DFT results

DD-RSH-CAM with spin-orbit coupling gives AgInSiTe4 (space group I-4, #82) a calculated energy gap of 1.74 eV.